According to transition-state theory on optB88-vdW//r2SCAN+rVV10, the reaction MeSH → SMe* + H* (by S-H scission; MeSH = methanethiol) on amorphous Al2O3 surface bearing 7.2 OH groups per nm² (surface cell area 1.11 nm², p = 10 Pa) (remark: r2SCAN+rVV10 missed its lab check on sticking probabilities; one patch of a glass that a learned potential made; the slab has a lower form; with estimated vibrations) has a decadic logarithm of the rate coefficient in s⁻¹ for reaction out of the adsorbed state at 250 °C of 5.7. According to transition-state theory on HSE06-D3(BJ)//r2SCAN+rVV10, the reaction O-H* + Hf(MeCp)2Me2 → O-Hf(MeCp)Me2* + MeCpH (Hf(MeCp)2Me2 = dimethylbis(methylcyclopentadienyl)hafnium) on amorphous SiO2 with a methylated surface, used as a model of SiOCH, having 2.8 Si-CH3 and 1.4 OH per square nanometer (surface cell area 1.45 nm², p = 10 Pa) (remark: r2SCAN+rVV10 missed its lab check on sticking probabilities; one patch of a glass that a learned potential made; the slab may have a lower form; with estimated vibrations) has a decadic logarithm of the rate coefficient in s⁻¹ for reaction out of the adsorbed state at 250 °C of -1.4. At the transition-state theory on HSE06-D3(BJ)//r2SCAN+rVV10 level, the reaction [C4H9S]* + Ru(EtCp)2 → EtCp* + [C4H9S]Ru(EtCp) (Ru(EtCp)2 = bis(ethylcyclopentadienyl)ruthenium) at a full inhibitor layer of butanethiol (bound by BuSH + OH* → C4H9S* + H2O; 5.7 per nm²), less one molecule per cell, on wurtzite-type CoO(0001) surface with a bridging OH coverage of 5.7 nm⁻² (model of the native oxide of Co) (surface cell area 1.40 nm², p = 10 Pa) (remark: not checked against measurements; from a constrained structure, not a true saddle; with estimated vibrations) shows a decadic logarithm of the rate coefficient in s⁻¹ for reaction out of the adsorbed state at 250 °C of -53.7. At the transition-state theory on rev-vdW-DF2//r2SCAN+rVV10 level, the reaction O-H* + HfCl4 → O-HfCl3* + HCl at a full inhibitor layer of ethanol (bound by EtOH + OH* → C2H5O* + H2O; 5.9 per nm²) on amorphous HfO2 surface bearing 6.7 OH groups per nm² (surface cell area 1.19 nm², p = 10 Pa) (remark: not checked against measurements; one patch of a glass that a learned potential made; with estimated vibrations) shows a decadic logarithm of the rate coefficient in s⁻¹ for reaction out of the adsorbed state at 250 °C of -3.4.